First-principles data

| Crystal | Symmetry | Theory | Result |
|---|---|---|---|
| Al6Ga8Zn | P-3, no. 147 | r2SCAN | CIE L* 92; CIE 1976 a* coordinate 1; b* value 0.00; CIE 1976 a,b chroma 1 |
| MgPt2Zn2Ga2 | R-3m | r2SCAN | absorption cross section per unit volume of a small sphere in water from 400 to 700 nm 24 μm²/μm³; absorption cross section per unit volume of a small sphere in water from 700 to 1350 nm 2.1 μm²/μm³ |
| RhPdB | C2/m | r2SCAN | mean Rh Bader volume 14.2 Å3; mean Pd Bader volume 14.8 Å3; mean B Bader volume 6.2 Å3 |
| Mg4Pt2Zn | R-3m, no. 166 | r2SCAN | reflectivity at 450 nm 58 %; reflectivity at 550 nm 69 %; reflectivity at 633 nm 74 %; reflectivity at 650 nm 75 % |